r²SCAN run on Ni2Co7 (space group P-31m), Ge in dilute solid solution finished: heat of solution of Ge = -0.20 eV, heat of solution of Ge at saturation = 0.52 eV, change of volume by one atom of Ge = 2.1 Å³
r²SCAN run on rock salt hafnium mononitride (space group Fm-3m), Ge in dilute solid solution finished: heat of solution of Ge = 3.02 eV, heat of solution of Ge at saturation = 3.92 eV, change of volume by one atom of Ge = 15.5 Å³
r²SCAN run on fluorite-type CoSi2 (space group Fm-3m), dilute Ge solute finished: heat of solution of Ge = 0.53 eV, heat of solution of Ge at saturation = 0.53 eV, change of volume by one atom of Ge = 2.8 Å³, binding energy of Ge with a vacancy = 0.25 eV
r²SCAN run on Hf2MoC3 (space group P-3m1), dilute Ge solute finished: heat of solution of Ge = 1.93 eV, heat of solution of Ge at saturation = 2.15 eV, change of volume by one atom of Ge = 13.8 Å³